Calculated properties

With DFT-PBEsol, we obtain for monoclinic GdCoBC in Cc, No. 9 a DOS near EF (about ±0.4 eV) of 0.575 states/eV per atom, a spin polarisation near the Fermi level of 2.89 %, a largest single-site spin moment (m_max) of 6.923 μ_B and an excess enthalpy over a mechanical mixture of Cc GdCoC2 and Cc GdCoB2 of -15.78 meV/atom.